Computed values

With r²SCAN, we obtain for a neutral Ca-on-Zn antisite in CaZnBiF [P4/nmm] (32-atom cell) an average outward movement of the atoms coordinating the defect site of 0.110 Å and a max. displacement of host atoms of 0.147 Å.
With GGA-PBEsol, we obtain for a neutral Ag vacancy in AgInSe2 [P4/nmm] (32-atom cell) an average outward movement of the atoms coordinating the defect site of 0.123 Å and a max. displacement of host atoms of 0.191 Å.
Calculations on a neutral Tl vacancy defect (VTl) in TlBiSe2 [R-3m, rhombohedral] (28-atom cell) with GGA-PBEsol yield an average outward movement of the atoms coordinating the defect site of 0.005 Å and a max. displacement of host atoms of 0.070 Å.
Calculations on a neutral Sc vacancy defect (VSc) in Sc2ZnAl [Fm-3m, cubic] (32-atom cell) with GGA-PBEsol yield an average outward movement of the atoms coordinating the defect site of -0.191 Å and a max. displacement of host atoms of 0.193 Å.
Calculations on a neutral C vacancy in Ge7C [P-43m] (32-atom cell) with GGA-PBE yield an average outward movement of the atoms coordinating the defect site of -0.170 Å and a max. displacement of host atoms of 0.170 Å.
Calculations on a neutral Nb-on-Ta antisite defect (NbTa) (next to 4 Nb and 4 Ta) in ordered Ta0.75Nb0.25 [Fm-3m, cubic] (32-atom cell) with GGA-PBEsol yield an average outward movement of the atoms coordinating the defect site of -0.011 Å and a max. displacement of host atoms of 0.019 Å.
Calculations on a neutral In-on-Ga antisite defect (InGa) in In2GaP3 [P3m1, trigonal] (24-atom cell) with GGA-PBEsol yield an average outward movement of the atoms coordinating the defect site of 0.122 Å and a max. displacement of host atoms of 0.147 Å.
Calculations on a neutral S vacancy defect (VS) (site 3 of 3) in Zr2Sn2S5Se3 [Cm, monoclinic] (24-atom cell) with r²SCAN yield an average outward movement of the atoms coordinating the defect site of 0.257 Å and a max. displacement of host atoms of 0.508 Å.
With r²SCAN, we obtain for a neutral O vacancy defect (VO) (site 1 of 2) in orthorhombic SrHfO3 [Pnma, orthorhombic] (40-atom cell) an average outward movement of the atoms coordinating the defect site of -0.013 Å and a max. displacement of host atoms of 0.060 Å.
Calculations on a neutral Ge-on-Ga antisite defect (GeGa) (4-fold site) in alpha-Ga4GeO8 [C2/m, monoclinic] (26-atom cell) with GGA-PBE yield an average outward movement of the atoms coordinating the defect site of -0.049 Å and a max. displacement of host atoms of 0.069 Å.
With GGA-PBEsol, we obtain for a neutral Si-on-Ge antisite defect (SiGe) in ordered Si0.5Ge0.25Sn0.25 [Pmm2, orthorhombic] (32-atom cell) an average outward movement of the atoms coordinating the defect site of -0.036 Å and a max. displacement of host atoms of 0.036 Å.
Calculations on a neutral Cd-on-Na antisite defect (CdNa) in Na6CdCl8 [Fm-3m, cubic] (30-atom cell) with GGA-PBE yield an average outward movement of the atoms coordinating the defect site of 0.093 Å and a max. displacement of host atoms of 0.103 Å.
Calculations on a neutral Ga-on-In antisite defect (GaIn) in ordered In0.5Ga0.5As [P3m1, trigonal] (36-atom cell) with GGA-PBEsol yield an average outward movement of the atoms coordinating the defect site of -0.134 Å and a max. displacement of host atoms of 0.141 Å.
Calculations on a neutral Sb vacancy defect (VSb) in ScGe2SbTe5 [P3m1, trigonal] (36-atom cell) with rev-vdW-DF2 yield an average outward movement of the atoms coordinating the defect site of -0.101 Å and a max. displacement of host atoms of 0.214 Å.
Calculations on a neutral Ba vacancy defect (VBa) in BaSrZrNbO6 [F-43m, cubic] (40-atom cell) with GGA-PBEsol yield an average outward movement of the atoms coordinating the defect site of 0.074 Å and a max. displacement of host atoms of 0.075 Å.
With GGA-PBEsol, we obtain for a neutral Ba vacancy in matlockite-type BaFCl [P4/nmm] (24-atom cell) an average outward movement of the atoms coordinating the defect site of 0.229 Å and a max. displacement of host atoms of 0.230 Å.
With r²SCAN, we obtain for a neutral N vacancy in WN [P3m1] (36-atom cell) an average outward movement of the atoms coordinating the defect site of -0.099 Å and a max. displacement of host atoms of 0.154 Å.
With LDA, we obtain for a neutral O vacancy defect (VO) (site 1 of 4) in Mg4CdCuO6 [P2/m, monoclinic] (24-atom cell) an average outward movement of the atoms coordinating the defect site of 0.025 Å and a max. displacement of host atoms of 0.160 Å.
With GGA-PBEsol, we obtain for a neutral Se vacancy defect (VSe) in PbSnSe2 [R-3m, rhombohedral] (28-atom cell) an average outward movement of the atoms coordinating the defect site of -0.091 Å and a max. displacement of host atoms of 0.144 Å.
Calculations on a neutral In-on-As antisite defect (InAs) (next to 3 Ga and 1 In) in InGa2As3 [P3m1, trigonal] (24-atom cell) with GGA-PBE yield an average outward movement of the atoms coordinating the defect site of 0.127 Å and a max. displacement of host atoms of 0.135 Å.
Calculations on a neutral Se vacancy defect (VSe) (site 4 of 7) in SnGe7SSe7 [Pm, monoclinic] (32-atom cell) with r2SCAN+rVV10 yield an average outward movement of the atoms coordinating the defect site of 0.133 Å and a max. displacement of host atoms of 0.932 Å.
Calculations on a neutral P vacancy defect (VP) (next to 4 Al) in InAl4P2As3 [R3m, rhombohedral] (30-atom cell) with GGA-PBEsol yield an average outward movement of the atoms coordinating the defect site of -0.179 Å and a max. displacement of host atoms of 0.505 Å.
Calculations on a neutral Si-on-Co antisite in CoNi2Si6 [C2/m] (36-atom cell) with r²SCAN yield an average outward movement of the atoms coordinating the defect site of 0.117 Å and a max. displacement of host atoms of 0.118 Å.
With GGA-PBE, we obtain for a neutral Te vacancy defect (VTe) (site 4 of 4) in Mg2Zn3SeTe4 [Cm, monoclinic] (30-atom cell) an average outward movement of the atoms coordinating the defect site of -0.310 Å and a max. displacement of host atoms of 0.517 Å.
With GGA-PBE, we obtain for a neutral Ge vacancy defect (VGe) (next to 3 Ge and 1 Si) in ordered Ge0.75Si0.25 [P3m1, trigonal] (36-atom cell) an average outward movement of the atoms coordinating the defect site of -0.320 Å and a max. displacement of host atoms of 0.356 Å.
Calculations on a neutral N vacancy defect (VN) in Ga2AlNP2 [Imm2, orthorhombic] (30-atom cell) with GGA-PBEsol yield an average outward movement of the atoms coordinating the defect site of 0.106 Å and a max. displacement of host atoms of 0.311 Å.
Calculations on a neutral Zr-on-Si antisite defect (ZrSi) in ZrCuSiAs [P4/nmm, tetragonal] (32-atom cell) with GGA-PBEsol yield an average outward movement of the atoms coordinating the defect site of 0.099 Å and a max. displacement of host atoms of 0.103 Å.
With GGA-PBE, we obtain for a neutral Co vacancy (site 2 of 2) in Co3NiSi8 [Cmmm] (24-atom cell) an average outward movement of the atoms coordinating the defect site of -0.038 Å and a max. displacement of host atoms of 0.059 Å.
With GGA-PBEsol, we obtain for a neutral Si vacancy defect (VSi) in TiSi [Cmmm, orthorhombic] (32-atom cell) an average outward movement of the atoms coordinating the defect site of -0.016 Å and a max. displacement of host atoms of 0.059 Å.
With r²SCAN, we obtain for a neutral Se vacancy defect (VSe) (next to 3 Cd and 1 Zn) in Cd3Zn2S3Se2 [Cm, monoclinic] (30-atom cell) an average outward movement of the atoms coordinating the defect site of -0.360 Å and a max. displacement of host atoms of 0.588 Å.
With GGA-PBE, we obtain for a neutral Ag vacancy in α′-Ag3In [Pm-3m] (32-atom cell) an average outward movement of the atoms coordinating the defect site of -0.043 Å and a max. displacement of host atoms of 0.104 Å.
Calculations on a neutral W vacancy defect (VW) in W2B [I4/mcm, tetragonal] (24-atom cell) with GGA-PBEsol yield an average outward movement of the atoms coordinating the defect site of -0.043 Å and a max. displacement of host atoms of 0.110 Å.